First-principles data

| formula | symmetry | system | theory | remark | result | observed |
|---|---|---|---|---|---|---|
| ZnCd2Te3 | Cm, No. 8 | - | Stillinger-Weber (force field) | - | lowest zone-centre optic mode frequency (negative when imaginary) 45.75 1/cm | - |
| Ge3Si7 | R3m, No. 160 | - | PET-OMAD-S (machine-learned potential) | - | lowest zone-centre optic mode frequency (negative when imaginary) 50.95 1/cm | - |
| rutile tin dioxide | P42/mnm, No. 136 | - | PBEsol | - | lowest zone-centre optic mode frequency (negative when imaginary) 103.3 1/cm | - |
| Al2CuCo | P4/mmm, No. 123 | pressurized to 2 GPa | SevenNet-l3i5 (machine-learned potential) | doubtful: it relaxed to a cell whose proportions differ from the given one's by over 8% | lowest zone-centre optic mode frequency (negative when imaginary) 126.5 1/cm | - |
| Ag2AuRuLu4 | R-3m, No. 166 | - | PET-OMAD-S (machine-learned potential) | - | lowest zone-centre optic mode frequency (negative when imaginary) 52.44 1/cm | - |
| tetragonal BaTiO3 | P4mm | -1.5% biaxial strain in the (001) plane | PBEsol | - | lowest zone-centre optic mode frequency (negative when imaginary) 138.3 1/cm; mean high-frequency relative permittivity 6.085; n∞ (orientational average) 2.467; birefringence (ne − no) -0.181 | unstrained BaTiO3 (P4mm): electronic permittivity = 5.8 (square of refractive index), refractive index = 2.4 (average), size of the birefringence = 0.097 (single crystal, at 450 nm) |
| δ′-NbN | P63/mmc | +3% biaxial strain in the (0001) plane, other dimensions held | r2SCAN | - | lowest zone-centre optic mode frequency (negative when imaginary) 143.0 1/cm | - |
| AlBNP | P-6m2, No. 187 | +1.5% (0001) biaxial strain | PET-OMat-S+D3(BJ) (machine-learned potential) | - | lowest zone-centre optic mode frequency (negative when imaginary) 46.38 1/cm | - |
| ZrPtS4 | - | sheet | SevenNet-0 (machine-learned potential) | - | lowest zone-centre optic mode frequency (negative when imaginary) 39.36 1/cm | - |
| Mg2Zn2STe3 | Pm | - | PET-OMAD-S (machine-learned potential) | - | lowest zone-centre optic mode frequency (negative when imaginary) 32.65 1/cm | - |
| hexagonal-diamond Ge | P63/mmc | - | LDA | doubtful: the k-mesh, or the interpolation on it, may be too coarse | lowest zone-centre optic mode frequency (negative when imaginary) 48.32 1/cm | - |
| TlCr2 | I4/mmm, No. 139 | uniaxial strain ε = +1.5% along [001] | PBEsol | - | lowest zone-centre optic mode frequency (negative when imaginary) 120.2 1/cm | - |
| Pb4SSe3 | P4/mmm, No. 123 | uniaxial strain ε = -4.5% along [001] | GFN1-xTB (tight binding) | - | lowest zone-centre optic mode frequency (negative when imaginary) -96.42 1/cm | - |
| B3As2Sb | P3m1, No. 156 | uniaxial strain ε = -2.4% along [0001] | PBEsol | - | lowest zone-centre optic mode frequency (negative when imaginary) 96.27 1/cm; mean high-frequency relative permittivity 10.46; n∞ (orientational average) 3.234 | - |
| CuMgSrP2 | P3m1, No. 156 | - | MACE-MPA-0 (machine-learned potential) | - | lowest zone-centre optic mode frequency (negative when imaginary) 89.43 1/cm | - |
| Mg2Cl3Br | P3m1, No. 156 | - | LDA | - | lowest zone-centre optic mode frequency (negative when imaginary) 30.96 1/cm | - |
| Hg2CdTe3 | P3m1, No. 156 | - | PBEsol | - | lowest zone-centre optic mode frequency (negative when imaginary) 19.19 1/cm | - |
| SnSi4C5 | Imm2, No. 44 | -1% (001) biaxial strain | PBEsol | - | lowest zone-centre optic mode frequency (negative when imaginary) 147.0 1/cm | - |
| In3Ni2 | P-3m1, No. 164 | - | PET-OMat-S (machine-learned potential) | - | lowest zone-centre optic mode frequency (negative when imaginary) 102.3 1/cm | - |
| ScInGaN3 | Cm | - | PET-OMAD-S (machine-learned potential) | - | lowest zone-centre optic mode frequency (negative when imaginary) 88.68 1/cm | - |
| CdHgSe2 | P3m1, No. 156 | pressurized to 1 GPa | SevenNet-l3i5 (machine-learned potential) | - | lowest zone-centre optic mode frequency (negative when imaginary) 25.56 1/cm | - |
| Bi2Te2Se | R-3m, No. 166 | - | SevenNet-0+D3(BJ) (machine-learned potential) | - | lowest zone-centre optic mode frequency (negative when imaginary) 32.98 1/cm | - |
| GaAlIn2Sb3As | Cm, No. 8 | - | PBEsol | - | lowest zone-centre optic mode frequency (negative when imaginary) 37.11 1/cm | - |
| cadmium oxide (CdO) | F-43m, No. 216 | -1% (110) biaxial strain | MACE-MPA-0 (machine-learned potential) | - | lowest zone-centre optic mode frequency (negative when imaginary) 310.5 1/cm | - |